Calculated properties

* MgSnBi2 in I-42d: GGA-PBEsol (remark: without LO-TO splitting) highest optical phonon frequency at Γ 229 cm⁻¹
* CaLaIrNi in Amm2: PET-OMat-S (machine-learned potential) (remark: without LO-TO splitting) highest optical phonon frequency at Γ 192 cm⁻¹